DFT results

With GGA-PBEsol, we obtain for AuGeBi in P3m1 a lowest zone-center optical phonon frequency (negative if imaginary) of 75.72 cm-1.

With DFT-LDA, we obtain for CoPt8 in I4/mmm (+0.75% biaxial strain in the (001) plane) a total magnetic moment per atom of 0.4 μB/atom.